LiAgTe2 (lithium silver telluride) in Pnma | r2SCAN+rVV10 | calculated Kane energy EP of the lowest direct interband transition 1.35 eV
Ba(SCN)2 in C2/c, gap: HSE06, wavelength: 589, thickness: 500 | r2SCAN with independent particles and HSE06's gap | electronic contribution to the relative permittivity at the independent-particle level 3.58
Sr2H2(BH4)I in Pmm2 | HSE | calculated minimum direct band gap 4.55 eV
Pd3In in P4/mmm | LDA | theoretical density 11.87 g/cm3 | DOS at the Fermi level 0.41 per eV per atom